At the DFT-r2SCAN level, Cs3Sc8Th3Se16 (R-3m) shows an enthalpy of formation of -1.87 eV/atom. According to DFT-r2SCAN, K2Tl2V2O7 (P-3m1, #164) has an enthalpy of formation of -2.20 eV/atom. According to DFT-r2SCAN, Zr2Sb2N (P-3m1, #164) has an enthalpy of formation of -0.97 eV/atom. At the DFT-r2SCAN level, NaTi3ReRu2AlBi (I-4m2, #119) shows an enthalpy of formation of -0.58 eV/atom. According to DFT-r2SCAN, CrMnFeAl3Si3 (C2/m, #12) has an enthalpy of formation of -0.26 eV/atom. According to r²SCAN+rVV10, Bi23MoAs8Se24 (Cm, #8) has an enthalpy of formation of -0.26 eV/atom. In the lab, Bi2Se3 (R-3m) shows a formation enthalpy of -0.2906 eV/atom (298 K). According to rev-vdW-DF2, rhombohedral Bi2Se3 (R-3m, #166) has an enthalpy of formation of -0.38 eV/atom. According to DFT-r2SCAN, double perovskite Sr2YTaO6 has an enthalpy of formation of -3.47 eV/atom. According to DFT-r2SCAN, MgGa6GeP8 (I-42m, #121) has an enthalpy of formation of -0.48 eV/atom. According to r²SCAN+rVV10, ordered MoTe1.5Se0.5 (Pm, #6) has an enthalpy of formation of -0.39 eV/atom. According to DFT-r2SCAN, YbTi8O6 (P2/m) has an enthalpy of formation of -2.32 eV/atom. According to r²SCAN+D4, Ta5Se2 (I4/mmm, #139) has an enthalpy of formation of -0.47 eV/atom. According to HSEsol, AgCuZnSiS4 (I-4, #82) has an enthalpy of formation of -0.65 eV/atom. At the r²SCANh level, Sn3GeW4O16 (R3) shows an enthalpy of formation of -1.94 eV/atom. According to DFT-r2SCAN, Sb3AsS4Br3Cl (P1, #1) has an enthalpy of formation of -0.49 eV/atom. At the DFT-r2SCAN level, Ta48ReSi15 (P1, #1) shows an enthalpy of formation of -0.44 eV/atom. At the DFT-r2SCAN level, Zr6SiSb2 (Immm, #71) shows an enthalpy of formation of -0.76 eV/atom. According to DFT-r2SCAN, Ba6Y6RhPd24Zn8 (R3m, #160) has an enthalpy of formation of -0.68 eV/atom. According to DFT-r2SCAN, CsRbBa2Hf2Ta2O12 (Cmcm) has an enthalpy of formation of -3.22 eV/atom. At the DFT-r2SCAN level, TaW3 (Cmcm, #63) shows an enthalpy of formation of -0.08 eV/atom. At the DFT-HSE06 level, Y11W12SbO48 (Cm, #8) shows an enthalpy of formation of -2.60 eV/atom. At the DFT-HSE06 level, Cs(H2S)2(SeH) (Pmc2_1, #26) shows an enthalpy of formation of -0.39 eV/atom. At the r²SCAN+rVV10 level, Cs4AsSe4 (P-1, #2) shows an enthalpy of formation of -1.11 eV/atom. At the r²SCAN+rVV10 level, Li7Ag5Sc4Sn4O20 (C2/m) shows an enthalpy of formation of -2.17 eV/atom.